First-principles data

Boltzmann equation in PBEsol predicts that CaGa2N2 [R-3m] (temperature: 300) has a mean lattice thermal conductivity at 300 K by the Boltzmann equation in PBEsol of 21.25 W/(m K), a lattice thermal conductivity in its worst direction at 300 K by the Boltzmann equation in PBEsol of 19.14 W/(m K), a ratio of the best direction's lattice thermal conductivity to the worst's at 300 K by the Boltzmann equation in PBEsol of 1.17, a mean width of the phonons, as a share of their frequency, at 300 K by the Boltzmann equation in PBEsol of 1.26 % and a share of the lattice thermal conductivity that is tunnelling between modes at 300 K by the Boltzmann equation in PBEsol of 0.81 %.
Boltzmann equation in PBEsol gives tetragonal MgSnN2 (magnesium tin nitride) [P-4m2] (temperature: 300) a mean lattice thermal conductivity at 300 K by the Boltzmann equation in PBEsol of 74.01 W/(m K), a lattice thermal conductivity in its worst direction at 300 K by the Boltzmann equation in PBEsol of 49.89 W/(m K), a ratio of the best direction's lattice thermal conductivity to the worst's at 300 K by the Boltzmann equation in PBEsol of 1.73, a mean width of the phonons, as a share of their frequency, at 300 K by the Boltzmann equation in PBEsol of 0.33 % and a share of the lattice thermal conductivity that is tunnelling between modes at 300 K by the Boltzmann equation in PBEsol of 0.09 %.
Boltzmann equation in PBEsol predicts that 3R-CuAlO2 (temperature: 300, grain: 20) has a mean lattice thermal conductivity at 300 K by the Boltzmann equation in PBEsol of 59.26 W/(m K), a lattice thermal conductivity in its worst direction at 300 K by the Boltzmann equation in PBEsol of 53.96 W/(m K), a ratio of the best direction's lattice thermal conductivity to the worst's at 300 K by the Boltzmann equation in PBEsol of 1.29, a mean width of the phonons, as a share of their frequency, at 300 K by the Boltzmann equation in PBEsol of 2.18 %, a share of the lattice thermal conductivity that is tunnelling between modes at 300 K by the Boltzmann equation in PBEsol of 0.28 % and a mean lattice thermal conductivity in grains of 20 nm at 300 K by the Boltzmann equation in PBEsol of 16.20 W/(m K). In the lab, it shows a thermal conductivity of 3.5 W/(m K) (delafossite, 298 K, bulk material).
Boltzmann equation in PBEsol gives tetragonal BaSnGeSbAs [P42] (temperature: 300) (remark: without scattering by electrons) a mean lattice thermal conductivity at 300 K by the Boltzmann equation in PBEsol of 0.34 W/(m K), a lattice thermal conductivity in its worst direction at 300 K by the Boltzmann equation in PBEsol of 0.32 W/(m K) and a ratio of the best direction's lattice thermal conductivity to the worst's at 300 K by the Boltzmann equation in PBEsol of 1.13.
Boltzmann equation in PBEsol gives Au3InO6 [C2/m] (temperature: 300) a mean lattice thermal conductivity at 300 K by the Boltzmann equation in PBEsol of 6.83 W/(m K), a lattice thermal conductivity in its worst direction at 300 K by the Boltzmann equation in PBEsol of 1.88 W/(m K), a ratio of the best direction's lattice thermal conductivity to the worst's at 300 K by the Boltzmann equation in PBEsol of 4.96, a mean width of the phonons, as a share of their frequency, at 300 K by the Boltzmann equation in PBEsol of 2.35 % and a share of the lattice thermal conductivity that is tunnelling between modes at 300 K by the Boltzmann equation in PBEsol of 3.61 %.
Boltzmann equation in PBEsol gives rhombohedral LiVS2 (lithium vanadium sulfide) [R3m] (temperature: 300) a mean lattice thermal conductivity at 300 K by the Boltzmann equation in PBEsol of 12.63 W/(m K), a lattice thermal conductivity in its worst direction at 300 K by the Boltzmann equation in PBEsol of 3.67 W/(m K), a ratio of the best direction's lattice thermal conductivity to the worst's at 300 K by the Boltzmann equation in PBEsol of 4.67, a mean width of the phonons, as a share of their frequency, at 300 K by the Boltzmann equation in PBEsol of 1.38 % and a share of the lattice thermal conductivity that is tunnelling between modes at 300 K by the Boltzmann equation in PBEsol of 1.53 %.